Simulation summary

With r2SCAN+SOC, we obtain for In6LaY2 in P6/mmm a density of states N(E) averaged over approximately E_F ± 0.4 eV of 0.444 states/eV per atom.
With HISS, we obtain for a neutral vacant lead site (Va(Pb)) (site 1 of 3) in Pb4Se3Sn4Te5 in Cm (32-site supercell) a calculated largest energy gap near the Fermi level of 0.387 eV and a calculated energy gap between occupied and unoccupied states of 0.231 eV.
With PBEsol, we obtain for Rb2S4SeTe in P1 a m_e* of 0.87 mₑ.
Calculations on a sodium atom occupying a rubidium lattice site (Na(Rb)) in F5KORb2V in I4mm (1 of 6 replaced) with DD-RSH-CAM (remark: doubtful) yield a calculated largest energy gap near the Fermi level of 9.026 eV.